Simulation summary

According to r2SCAN+U+rVV10, potassium hexachloromanganate(II) (K₄MnCl₆) (Im-3m) has a 3p orbital population per K atom (occupied states) of 6.0, a VBM-referenced center of mass of the occupied K 3p partial DOS of -12.45 eV, a 3d orbital population per Mn atom (occupied states) of 5.2, a VBM-referenced center of mass of the occupied Mn 3d partial DOS of -2.76 eV, a 3p orbital population per Cl atom (occupied states) of 5.7 and a VBM-referenced center of mass of the occupied Cl 3p partial DOS of -2.05 eV. At the r2SCAN meta-GGA level, CdCr₂SeS₃ (Imm2) shows a 4d orbital population per Cd atom (occupied states) of 10, a VBM-referenced center of mass of the occupied Cd 4d partial DOS of -8.22 eV, a 3d orbital population per Cr atom (occupied states) of 4.7, a VBM-referenced center of mass of the occupied Cr 3d partial DOS of -2.03 eV, a 4p orbital population per Se atom (occupied states) of 4.8 and a VBM-referenced center of mass of the occupied Se 4p partial DOS of -2.47 eV. According to r2SCAN+rVV10, C₁₀H₁₂AgN₇O₃ (P-1) has a 2p orbital population per N atom (occupied states) of 3.2, a VBM-referenced center of mass of the occupied N 2p partial DOS of -5.15 eV, a 1s orbital population per H atom (occupied states) of 0.6 and a VBM-referenced center of mass of the occupied H 1s partial DOS of -6.38 eV. According to r2SCAN meta-GGA, Y₄In₅Ga₂ (P2/m) has a 4s orbital population per Ga atom (occupied states) of 1.1, a centre of gravity of the occupied Ga 4s states with respect to the Fermi energy of -6.71 eV, a 4p orbital population per Ga atom (occupied states) of 2.2 and a centre of gravity of the occupied Ga 4p states with respect to the Fermi energy of -2.63 eV. According to r2SCAN meta-GGA, CaNiAs₂ (I4/mmm) has a 3d orbital population per Ni atom (occupied states) of 8.9, a centre of gravity of the occupied Ni 3d states with respect to the Fermi energy of -2.29 eV, a 4s orbital population per As atom (occupied states) of 1.8, a centre of gravity of the occupied As 4s states with respect to the Fermi energy of -11.10 eV, a 4p orbital population per As atom (occupied states) of 3.9 and a centre of gravity of the occupied As 4p states with respect to the Fermi energy of -3.25 eV. According to r2SCAN meta-GGA, Na₅Co₂S₄Br (I4mm) has a 3d orbital population per Co atom (occupied states) of 7.4, a VBM-referenced center of mass of the occupied Co 3d partial DOS of -2.26 eV, a 3p orbital population per S atom (occupied states) of 5.2, a VBM-referenced center of mass of the occupied S 3p partial DOS of -2.72 eV, a 4p orbital population per Br atom (occupied states) of 5.7 and a VBM-referenced center of mass of the occupied Br 4p partial DOS of -3.39 eV. According to r2SCAN meta-GGA, La₁₂Mn₅C₁₅ (P-62m) has a 5d orbital population per La atom (occupied states) of 2.0, a centre of gravity of the occupied La 5d states with respect to the Fermi energy of -2.83 eV, a 4f orbital population per La atom (occupied states) of 0.2, a centre of gravity of the occupied La 4f states with respect to the Fermi energy of -2.16 eV, a 3d orbital population per Mn atom (occupied states) of 5.7 and a centre of gravity of the occupied Mn 3d states with respect to the Fermi energy of -2.61 eV. At the r2SCAN+U+rVV10 level, BiMn₂I₈ (C2/m) shows a 6s orbital population per Bi atom (occupied states) of 2.0, a VBM-referenced center of mass of the occupied Bi 6s partial DOS of -10.31 eV, a 6p orbital population per Bi atom (occupied states) of 2.3, a 3d orbital population per Mn atom (occupied states) of 5.3, a VBM-referenced center of mass of the occupied Mn 3d partial DOS of -3.68 eV and a 5p orbital population per I atom (occupied states) of 5.3.